Computed values

Crystal  Space group  Functional  Volume [Å³ per atom]
BeCu₂GeSSe₃  #8  r2SCAN  19